DFT results

## a-SiO2 with a low mass density, one Ne atom, at one cell's bottleneck, centred 3.08 Å from the nearest atom of the undisturbed glass, closest contact Ne to O 3.08 Å
r2SCAN+rVV10 results
remark: the glass is a bond-switching model; the barrier is only a lower bound for its path; a lower path may be missing; the top is approximate, as no saddle converged
length of the hop over the barrier: 1.3 Å
largest net move of an atom of the glass in the hop over the barrier: 0.0 Å
barrier of that single hop from its shallower side (at coarser settings): 0.00 eV
barrier of that single hop from its deeper side (at coarser settings): 0.01 eV